DFT results

Formula; Case; Method; Remark; Result
an N vacancy near the interface of Si3N4 on the polar faces of GaN; 1.8 Å into the amorphous Si3N4 from interface 2, the N face, (000-1), of GaN against Si3N4, at a site bonded to 3 Si; HSE06; "one site in one model; a metastable level; this method missed its lab check"; "Et − Ev (+1/0), GaN 3.05 eV; depth of the (+1/0) level below the GaN conduction band minimum 0.16 eV; +1/0 trap level above the valence band edge of amorphous Si3N4 2.72 eV; EC − Et (+1/0, a-Si3N4) 1.73 eV; Et − Ev (0/-1), GaN 1.71 eV; depth of the (0/-1) level below the GaN conduction band minimum 1.50 eV"
Ga vacancy decorated with H near the interface of an Al2O3 overlayer on GaN(0001); 0.8 Å deep in GaN, interface 1, Ga-face (0001) GaN/Al2O3; HSE06; "one site in one model; this method missed its lab check"; Et − Ev (-1/-2), GaN 1.75 eV